DFT results

SmNb2N4 (Cmcm) by DFT (r2SCAN) → shear modulus 151 GPa, Young's modulus 377 GPa
In7TaSe20 (P1) by r²SCAN+rVV10 → bulk modulus 15 GPa
W3Fe3C (Fd-3m), (111) surface by DFT (r2SCAN) (remark: on the W side of (111), next to Fe and W) → energy of H2's fragments side by side in r2SCAN -1.14 eV
MoGdO$_4$F (P2$_1$/c) by r²SCAN+U → bulk modulus 86 GPa
BeSiAsP (Cc), Be vacancy (V$_{Be}$) by the study of a defect (r²SCAN, against HSE06's band edges) → defect's formation energy in mid-gap, under the growth that favours it 2.19 eV
CuZr$_2$ (I4/mcm) by DFT (r2SCAN) → density 7.17 g/cm³, cohesive energy 5.20 eV/atom, states at Fermi level 1.302 per eV per atom
BiTbCaSrO$_6$ (P$\bar{1}$) by r²SCAN+rVV10 → mean electron mass 0.66 electron masses
ZnRhSc (Pnma) by DFT (r2SCAN) → net moment 0.0 μB per atom
BeZnO$_2$ (I$\bar{4}$2d) by DFT (r2SCAN) → elongation of the equilibrium shape 1, flatness of the equilibrium shape 1.043, share of the equilibrium shape on its main form of face 65 %, mean surface energy of the equilibrium shape 1.31 J/m², formation energy of a 5 nm particle -2.167 eV per atom, sphericity of the equilibrium shape 0.90
GdGaO3 (Pnma) by hybrid DFT (HSE06) → calculated least direct gap 5.72 eV, density 8.14 g/cm³, energy above competing phases 39 meV/atom
MoWZr (Imma), (110) surface plane by DFT (r2SCAN) → work function 3.8 eV
SnCuZr (Pnma), (112) surface plane by DFT (r2SCAN) → work function 4.3 eV
Sn$_3$Te$_4$ (R$\bar{3}$m) by r²SCAN+rVV10 → volume 32 Å³ per atom
CaB$_2$C$_4$ (Amm2), (100) surface plane by r²SCAN+rVV10 → work function 2.7 eV
ScZr4Te8 (R-3m) by DFT (r2SCAN) → energy of formation -1.1 eV per atom
Y$_6$SbS$_4$ (Cmcm) by r²SCAN+rVV10 → bulk modulus 88 GPa
stannite GaZn$_2$CuSe$_4$ (I$\bar{4}$2m) by DD-RSH-CAM with spin-orbit coupling → calculated band gap 2.5 eV
SmCo4B4 (P4_2/n, #86) by DFT (r2SCAN) → energy of formation -0.4 eV per atom
SnZnNi (F$\bar{4}$3m), H at an interstitial site (H$_{i}$) by DFT (r2SCAN) → binding energy of one added H atom -0.48 eV, volume that one added H atom takes up 3.6 Å³, change of the cell's net moment with one H atom added 0.00 μB
Mo$_4$Ta$_3$ (I4/mmm), (110) surface plane by DFT (r2SCAN) → surface energy 2.9 J/m²
CoCu3Ga6 (P3m1) by DFT (r2SCAN) → energy of formation -0.1 eV per atom
SnHf$_{36}$Si$_{17}$C$_{18}$ (P$\bar{6}$m2) by DFT (r2SCAN) → bulk modulus 170 GPa
SrMgC$_2$O$_6$ (R$\bar{3}$) by r²SCAN+rVV10 → net moment 0.0 μB per atom
V$_2$Lu$_2$O$_7$ (C2/m) by r²SCAN+rVV10 → bulk modulus 146 GPa
Tl16Hg7PtTe16 (P1) by r²SCAN+rVV10 → bulk modulus 24 GPa
Mg2RhGe2 (C2/m), (010) surface by DFT (r2SCAN) → work function 4.2 eV
PtHgCs$_2$Br$_6$ (I4/mmm) by r²SCAN+rVV10 → density 5.63 g/cm³, energy above competing phases 31 meV/atom, cohesive energy 2.85 eV/atom
Al$_3$ErBaSiO$_3$N$_4$ (P6$_3$mc) by r²SCAN+rVV10 → shear modulus 100 GPa, Young's modulus 250 GPa
Ga$_4$NiCa (Cmcm), (010) surface plane by RPBE → adsorption energy of H by RPBE 0.07 eV
Ti2NiSi2 (C2/m) by DFT (r2SCAN) → energy of formation -0.8 eV per atom
ordered InSe$_{0.5}$S$_{0.5}$ (Pmn2$_1$) by r²SCAN+rVV10 → volume 25 Å³ per atom
ordered NbIrGe$_{0.5}$Si$_{0.5}$ (P2$_1$/c), (101) surface plane by DFT (r2SCAN) → work function 4.7 eV